{"compound": "pristine monoclinic HfO2(-111)", "system": "N atom (bonded to 2 C and Hf; one of 2 alike) of intact adsorbed Hf(NMe2)4, coverage 0.76 per nm²", "method": "r²SCAN ΔSCF on r²SCAN+rVV10 geometries", "remark": "not checked against measurements", "N 1s XPS peak shift in binding energy, with N bonded to 2 C and one Hf in vapor-phase Hf(NMe2)4 set to zero [eV]": -0.59, "initial-state (IS) shift of the N 1s core-electron binding energy from that of N attached to 2 C and Hf in gaseous Hf[N(CH₃)₂]₄ [eV]": 0.35, "N 1s BE shift, final-state part (ref. N bonded to 2 C and Hf in TDMAH gas) [eV]": -0.94}
{"compound": "α-cristobalite SiO2(101) surface with 4.9 single silanol groups per nm²", "system": "N atom (in C4H15HfN2O3Si; bonded to 2 C, Si and Hf) of the adsorbed product of the step Hf-O-H* + SiH(NMe2)3 → Hf-O-SiH(NMe2)2* + HNMe2 (earlier: HfCl4 binds at O-H and loses Cl as HCl, then H2O replaces the grafted group's Cl with OH, releasing HCl (three times)), coverage 0.61 per nm²", "method": "HSE06 ΔSCF on r²SCAN+rVV10 geometries", "remark": "not checked against measurements; the product may have lower forms", "ΔBE(N 1s) vs. N bonded to 2 C and Si in SiH(NMe2)3(g) [eV]": 1.12}